First-principles data

formula  symmetry  functional  ⟨d<sub>NN</sub>⟩ (Au site, 12-fold coordination) [Å]
Al4 Au1 Ni7  Pm, No. 6  r2SCAN meta-GGA  2.622